Computed values

* Pd (001)/anatase-type TiO2 (001) interface: r²SCAN+rVV10 (remark: this method failed a lab check: a work of adhesion's change between two substrates) work of interfacial separation per unit area 1.44 J/m^2, work of adhesion (limited to the metal's work of cohesion) 1.44 J/m^2, angle of contact 108 degrees